Calculated properties

| Formula | Functional | Remark | Result |
|---|---|---|---|
| Si, doped with 10^19.25 cm⁻³ Ga, grown at 900 °C | Our DFT code (r2SCAN) | - | log10 hole carrier concentration (cm-3) 19.25; log₁₀ of the solute saturation concentration in cm⁻³ 20.09; dopant supersaturation -0.329 eV |
| CuI doped to 10^15 cm⁻³ with lithium and grown at 200 °C with the anion chemical potential a fraction 0.8 of the way from the anion-poor to the anion-rich limit | HSE (33% exact exchange) defect energies in mass action | - | log10 hole carrier concentration (cm-3) 20.06; dopant supersaturation -0.492 eV |
| SnSe doped to 10^18.25 cm⁻³ with sodium and grown at 320 °C with the anion chemical potential a fraction 1 of the way from the anion-poor to the anion-rich limit | Our DFT code (r2SCAN) | - | log10 hole carrier concentration (cm-3) 19.45; acceptor energy level 0.00104 eV; dopant supersaturation -0.295 eV |
| GaAs grown at 900 °C with anion share 0, incorporating 20% GaP and 10^18.8 beryllium atoms per cm³ | VASP (PBEsol with hybrid band edges) | - | log10 hole carrier concentration (cm-3) 18.79; dopant supersaturation -0.284 eV |
| BP doped to 10^20.37 cm⁻³ with beryllium and grown at 1100 °C with the anion chemical potential a fraction 0.6 of the way from the anion-poor to the anion-rich limit | VASP (PBEsol) | - | log10 hole carrier concentration (cm-3) 20.37; acceptor energy level 0.0710 eV; dopant supersaturation 0.518 eV |
| BAs doped to 10^19.05 cm⁻³ with beryllium and grown at 900 °C with the anion chemical potential a fraction 1 of the way from the anion-poor to the anion-rich limit | VASP (PBEsol) | - | log10 hole carrier concentration (cm-3) 19.05; acceptor energy level 0.0454 eV; log₁₀ of the solute saturation concentration in cm⁻³ 19.87; dopant supersaturation -0.366 eV |
| WSe2, doped with 10^19.8 cm⁻³ Nb, grown at 1100 °C with anion share 0.76 | VASP (PBEsol with hybrid band edges) | - | log10 hole carrier concentration (cm-3) 19.00; log₁₀ of the solute saturation concentration in cm⁻³ 20.83; dopant supersaturation -0.692 eV |
| GaSb doped to 10^20.21 cm⁻³ with zinc and grown at 700 °C with the anion chemical potential a fraction 0.6 of the way from the anion-poor to the anion-rich limit | HSE (33% exact exchange) defect energies in mass action | - | log10 hole carrier concentration (cm-3) 20.21; log10(compensating charge concentration [cm^-3]) 16.8; dopant supersaturation -0.229 eV |
| SnS grown at 200 °C and anion share 1 with Na and Ge doping concentrations of 10^19.42 and 10^20.7 cm⁻³ | Our DFT code (r2SCAN) | - | log10 hole carrier concentration (cm-3) 19.43; log₁₀ of the solute saturation concentration in cm⁻³ 19.20; dopant supersaturation 0.0372 eV |
| 4H-SiC co-doped with Al (10^19.5 cm⁻³) and N (10^19 cm⁻³) and grown at 2200 °C with an anion share of 0.7 | VASP (PBEsol with hybrid band edges) | - | log10 hole carrier concentration (cm-3) 15.16; dopant supersaturation -0.695 eV |
| GaSb grown at 520 °C with anion share 0.5, incorporating 35% AlSb and 10^18.5 beryllium atoms per cm³ | VASP (PBEsol) | - | log10 hole carrier concentration (cm-3) 18.53; dopant supersaturation -0.323 eV |
| BP, doped with 10^19 cm⁻³ Be, grown at 1100 °C with anion share 0.6 and 10^−1 bar of hydrogen, annealed at 600 °C | VASP (PBEsol) | - | log10 hole carrier concentration (cm-3) 18.87; log10(compensating charge concentration [cm^-3]) 13.54; log₁₀ of the solute saturation concentration in cm⁻³ 19.40; dopant supersaturation -0.168 eV |
| SnO doped to 10^19.6 cm⁻³ with lithium and grown at 520 °C with the anion chemical potential a fraction 1 of the way from the anion-poor to the anion-rich limit | VASP (PBEsol) | - | log10 hole carrier concentration (cm-3) 19.62; acceptor energy level 0.0606 eV; log₁₀ of the solute saturation concentration in cm⁻³ 19.41; dopant supersaturation 0.0471 eV |
| WS$_{2}$ grown at 1100 °C with anion share 0.1, incorporating 40% WSe$_{2}$ and 10^18 arsenic atoms per cm³ | VASP (PBEsol) | - | log10 hole carrier concentration (cm-3) 17.65; acceptor energy level 0.0974 eV; log₁₀ of the solute saturation concentration in cm⁻³ 19.97; dopant supersaturation -0.745 eV |
| GaSe grown at 575 °C and anion share 1 with Cd and O doping concentrations of 10^16.6 and 10^16 cm⁻³ | VASP (PBEsol with hybrid band edges) | - | log10 hole carrier concentration (cm-3) 16.08; log10(compensating charge concentration [cm^-3]) 15.55; log₁₀ of the solute saturation concentration in cm⁻³ 16.38; dopant supersaturation 0.0722 eV |
| cubic BN, doped with 10^18.5 cm⁻³ Be, grown at 1600 °C with anion share 1 and 10^0 bar of hydrogen | Our DFT code (r2SCAN) | hydrogen from H2 or its compound with the anion, whichever gives it the lower chemical potential | log10 hole carrier concentration (cm-3) 17.82; dopant supersaturation -0.835 eV |
| GaAs doped to 10^17.05 cm⁻³ with magnesium and grown at 800 °C with the anion chemical potential a fraction 0.7 of the way from the anion-poor to the anion-rich limit | VASP (PBEsol) | - | log10 hole carrier concentration (cm-3) 17.05; acceptor energy level 0.0202 eV; log₁₀ of the solute saturation concentration in cm⁻³ 19.68; dopant supersaturation -0.770 eV |
| InAs grown at 900 °C with anion share 0.6, incorporating 47% GaAs and 10^19.3 beryllium atoms per cm³ | VASP (PBEsol with hybrid band edges) | - | log10 hole carrier concentration (cm-3) 19.30; log10(compensating charge concentration [cm^-3]) 16.95; log₁₀ of the solute saturation concentration in cm⁻³ 19.89; dopant supersaturation -0.268 eV |
| GaSb doped to 10^19 cm⁻³ with cadmium and grown at 400 °C with the anion chemical potential a fraction 0.8 of the way from the anion-poor to the anion-rich limit | HSE (33% exact exchange) defect energies in mass action | - | log10 hole carrier concentration (cm-3) 19.00; log10(compensating charge concentration [cm^-3]) 12.99; dopant supersaturation -0.161 eV |
| WS2 with 25% MoS2, doped with 10^20.5 cm⁻³ Nb, grown at 1100 °C with anion share 0.85 | HSE06 defect energies with mass action | - | log10 hole carrier concentration (cm-3) 20.50; dopant supersaturation -0.130 eV |
| boron-doped Si–5% Ge alloy grown at 900 °C with a dopant concentration of 10^18.5 cm⁻³ | VASP (PBEsol with hybrid band edges) | - | log10 hole carrier concentration (cm-3) 18.50; log₁₀ of the solute saturation concentration in cm⁻³ 19.35; dopant supersaturation -0.319 eV |
| silicon-doped BAs with a dopant concentration of 10^17.4 cm⁻³, annealed at 600 °C after growth at 850 °C, an anion share of 0 and a hydrogen partial pressure of 10^−1 bar | VASP (PBEsol with hybrid band edges) | - | log10 hole carrier concentration (cm-3) 17.32; acceptor energy level 0.0461 eV; log10(compensating charge concentration [cm^-3]) 12.28; dopant supersaturation -0.610 eV |
| Cu2O, doped with 10^15 cm⁻³ Ca, grown at 875 °C with anion share 1 and 10^0 bar of hydrogen | VASP (PBEsol) | hydrogen from H2 or its compound with the anion, whichever gives it the lower chemical potential | log10 hole carrier concentration (cm-3) 20.62 |
| BP incorporating 40% BAs and 10^17.15 beryllium atoms per cm³, grown at 900 °C with anion share 0 under a hydrogen pressure of 10^−3 bar and subsequently heat-treated at 575 °C | VASP (PBEsol with hybrid band edges) | - | log10 hole carrier concentration (cm-3) 17.08; acceptor energy level 0.0665 eV; dopant supersaturation -0.678 eV |
| GaSb incorporating 14% AlSb and 10^19.8 zinc atoms per cm³, grown at 700 °C with anion share 0.9 under a hydrogen pressure of 10^−1 bar and subsequently heat-treated at 400 °C | HSE (33% exact exchange) defect energies in mass action | - | log10 hole carrier concentration (cm-3) 19.80; log₁₀ of the solute saturation concentration in cm⁻³ 20.57; dopant supersaturation -0.398 eV |
| boron-doped diamond (C) with [B] = 10^19.65 cm⁻³ grown at 1700 °C | VASP (PBEsol with hybrid band edges) | - | log10 hole carrier concentration (cm-3) 17.56; log₁₀ of the solute saturation concentration in cm⁻³ 19.76; dopant supersaturation -0.0774 eV |
| Ge, doped with 10^20.12 cm⁻³ Ga, grown at 800 °C | HSE (25% exact exchange in Si, 33% in Ge) defect energies in mass action | - | log10 hole carrier concentration (cm-3) 20.12; dopant supersaturation -0.361 eV |
| ZnTe grown at 1000 °C and anion share 0.3 with P and S doping concentrations of 10^19.87 and 10^19.5 cm⁻³ | HSE (33% exchange) defect energies with mass action | - | log10 hole carrier concentration (cm-3) 19.83; log10(compensating charge concentration [cm^-3]) 18.56; log₁₀ of the solute saturation concentration in cm⁻³ 19.56; dopant supersaturation 0.157 eV |
| CuScO2, doped with 10^20.3 cm⁻³ Mg, grown at 650 °C with anion share 0 and copper share 1 | VASP (PBEsol with hybrid band edges) | - | log10 hole carrier concentration (cm-3) 19.38; log₁₀ of the solute saturation concentration in cm⁻³ 19.03; dopant supersaturation 0.424 eV |
| ZnTe, doped with 10^18.3 cm⁻³ P, grown at 625 °C with anion share 0.4 | Our DFT code (r2SCAN) | - | log10 hole carrier concentration (cm-3) 18.15; acceptor energy level 0.0447 eV; dopant supersaturation -0.523 eV |
| gallium-doped Ge–20% Si alloy grown at 900 °C with a dopant concentration of 10^20.47 cm⁻³ | VASP (PBEsol with hybrid band edges) | - | log10 hole carrier concentration (cm-3) 20.47; acceptor energy level 0.0151 eV |
| 10^18.6 cm⁻³ Li-doped CuInS$_{2}$ from growth at 950 °C, Cu share 1 and anion share 1 | Our DFT code (r2SCAN) | - | log10 hole carrier concentration (cm-3) 21.02; log10(compensating charge concentration [cm^-3]) 17.92; dopant supersaturation -1.08 eV |